Computed values

HSE06 on r2SCAN geometries gives the C vacancy at the Si core of the Frank partial of vacancy type in hexagonal SiC (P6<sub>3</sub>mc) (polytype 4H, Burgers vector b = 1/4[0001], line sense ⟨11-20⟩, fault lying in (0001), best core structure located, defects 12.3 Å apart along the core) (remark: not checked against measurements) a most stable charge state at the dislocation core with the Fermi level at mid-gap of 0.00 e, a stable q (bulk site, E<sub>F</sub> − E<sub>V</sub> = E<sub>g</sub>/2) of 2 e, a (+2/+1) transition level above the bulk valence band maximum for the defect at the dislocation core of 0.99 eV, a (+1/0) transition level above the bulk valence band maximum for the defect at the dislocation core of 1.23 eV, a charge transition level ε(+2/+1) in the bulk, relative to the VBM of 1.66 eV and a charge transition level ε(+1/0) in the bulk, relative to the VBM of 1.70 eV.